DFT results

[B2GP-PLYP-D3(BJ)//ωB97X-D3(BJ)] gaseous Mo(OMe)4⁻, quartet, anion of: tetramethoxomolybdenum (remark: a ground state's spin is unsure): electronic energy of the doublet relative to the quartet = 0.16 eV
[r2SCAN-D4//ωB97X-D3(BJ)] gaseous MoCl(CO)2, name: dicarbonylchloromolybdenum (remark: a ground state's spin is unsure): electronic energy of the doublet relative to the quartet = 0.04 eV
[B2GP-PLYP-D3(BJ)//ωB97X-D3(BJ)] gaseous MoO(NMe2), name: (dimethylamido)oxomolybdenum (remark: the doublet is spin-contaminated, so the true gap may differ much): electronic energy of the doublet relative to the quartet = 0.54 eV
[ωB97M-V//ωB97X-D3(BJ)] gaseous RuCl2(CO)⁺, quartet, cation of: carbonyldichlororuthenium (remark: a ground state's spin is unsure): electronic energy of the doublet relative to the quartet = 0.11 eV